Simulation summary

## Ag2MgTeSe4 (space group Imma)
r2SCAN results
elastic constant (C11): 95.8 GPa
elastic constant (C12): 56.3 GPa
elastic constant (C13): 39.3 GPa
elastic constant (C22): 95.0 GPa
elastic constant (C23): 49.0 GPa
elastic constant (C33): 106 GPa

## monoclinic NaLa$_{2}$BiO$_{6}$ (space group No. 14)
HSE06 results
calculated least direct gap: 4.12 eV
calculated band gap with spin-orbit coupling: 3.98 eV
calculated least direct gap with spin-orbit coupling: 4.14 eV